crystal	space group	system	functional	remark	electron affinity χ [eV]	measured
W2MoS4Se2	-	sheet	r2SCAN	-	4.02	-
GeSi2N4(100) surface	P2_1/m	13.5 Å slab	HSE06@PBE	-	5.08	-
beryllium zinc selenide BeZnSe2	I-42d	(110)-oriented surface, 5.8 Å slab	HSE06@PBE	-	3.53	-
orthorhombic dibismuth triselenide(001) surface	Pnma	11.4 Å slab	HSE06@PBE	-	4.08	-
wurtzite indium mononitride(11-20) surface	-	7.1 Å slab	HSEsol	-	4.82	InN (P63mc): electron affinity 5.8 eV
ordered In0.5Ga0.5Se	R3m	ultrathin sheet, N = 3 layers	PBE	doubtful	4.90	-
Ga2SbBi	R3m	(11-20) surface, 4.5 Å film	r2SCAN	-	3.78	-
In2SbBi	-	(11-20)-oriented slab, around 7 Å thick, {110} surface in the parent cubic setting, substitutional As on the outermost Bi sites	PBE	-	4.33	-